DFT results

1. LiTiRhAs (F4̄3m, No. 216): r2SCAN maximum on-site magnetic moment 0.76 μ_B, volume magnetization μ_0M 0.20 T, abs((N_↑ − N_↓)/(N_↑ + N_↓)) at E_F 87 %, energy gain of the FM state over the most stable alternative spin configuration 24.8 meV per magnetic atom
2. TbFeH₃ (Pm3̄m, No. 221): PBE (remark: 4f moments left out) maximum on-site magnetic moment 1.46 μ_B, volume magnetization μ_0M 0.00 T, abs((N_↑ − N_↓)/(N_↑ + N_↓)) at E_F 0.0 %, energy gain of the FM state over the most stable alternative spin configuration -107 meV per magnetic atom
3. PbCuF₈ (P1̄, No. 2): PBE maximum on-site magnetic moment 0.50 μ_B, volume magnetization μ_0M 0.00 T, energy gain of the FM state over the most stable alternative spin configuration -4 meV per magnetic atom
4. Ba₂CuSbO₆ (Fm3̄m, No. 225): r2SCAN maximum on-site magnetic moment 0.90 μ_B, volume magnetization μ_0M 0.00 T, energy gain of the FM state over the most stable alternative spin configuration -75 meV per magnetic atom
5. KLi₂Gd₂As₃ (R3̄m, No. 166): r2SCAN maximum on-site magnetic moment 7.03 μ_B, volume magnetization μ_0M 0.00 T, energy gain of the FM state over the most stable alternative spin configuration -4 meV per magnetic atom
6. CrV₄O₅ (C2/m, No. 12): r²SCAN+U maximum on-site magnetic moment 2.56 μ_B, volume magnetization μ_0M 0.00 T, abs((N_↑ − N_↓)/(N_↑ + N_↓)) at E_F 0.0 %, energy gain of the FM state over the most stable alternative spin configuration -333 meV per magnetic atom
7. CoSi₂O₅ (Cccm, No. 66): r²SCAN+U (remark: the magnetic order is undecided) maximum on-site magnetic moment 2.52 μ_B, volume magnetization μ_0M 0.21 T, energy gain of the FM state over the most stable alternative spin configuration 0.0 meV per magnetic atom
8. Tl₂Mn₃Se₄ (Ibam, No. 72): r2SCAN maximum on-site magnetic moment 4.19 μ_B, volume magnetization μ_0M 0.00 T, energy gain of the FM state over the most stable alternative spin configuration -265 meV per magnetic atom
9. Ba2CoRuO6 (R3m): r2SCAN (remark: the magnetic order is undecided) maximum on-site magnetic moment 2.70 μ_B, volume magnetization μ_0M 0.17 T, energy gain of the FM state over the most stable alternative spin configuration -35 meV per magnetic atom
10. vanadium dioxide (Pbcn, No. 60): r2SCAN maximum on-site magnetic moment 0.87 μ_B, volume magnetization μ_0M 0.40 T, abs((N_↑ − N_↓)/(N_↑ + N_↓)) at E_F 100 %, energy gain of the FM state over the most stable alternative spin configuration 23 meV per magnetic atom
11. EuPd2Al (Cmcm): r2SCAN maximum on-site magnetic moment 6.78 μ_B, volume magnetization μ_0M 1.02 T, abs((N_↑ − N_↓)/(N_↑ + N_↓)) at E_F 39 %, energy gain of the FM state over the most stable alternative spin configuration 2 meV per magnetic atom
12. Cu3Ge4ReO12 (R-3): r2SCAN maximum on-site magnetic moment 1.24 μ_B, volume magnetization μ_0M 0.00 T
13. CaMg2Mn6P6 (P-3m1): r²SCAN+rVV10 maximum on-site magnetic moment 4.17 μ_B, volume magnetization μ_0M 0.00 T, abs((N_↑ − N_↓)/(N_↑ + N_↓)) at E_F 0.0 %, energy gain of the FM state over the most stable alternative spin configuration -290 meV per magnetic atom
14. RbMnO₂ (Cmcm, No. 63): r²SCAN+U+rVV10 maximum on-site magnetic moment 3.35 μ_B, volume magnetization μ_0M 0.00 T, energy gain of the FM state over the most stable alternative spin configuration -38 meV per magnetic atom
15. ThMnCuGe₂ (P4₂/mmc, No. 131): PBE maximum on-site magnetic moment 2.96 μ_B, volume magnetization μ_0M 0.40 T, abs((N_↑ − N_↓)/(N_↑ + N_↓)) at E_F 35 %, energy gain of the FM state over the most stable alternative spin configuration 53 meV per magnetic atom
16. nickel chromate (Cmcm, No. 63): PBE maximum on-site magnetic moment 1.40 μ_B, volume magnetization μ_0M 0.00 T, energy gain of the FM state over the most stable alternative spin configuration -40 meV per magnetic atom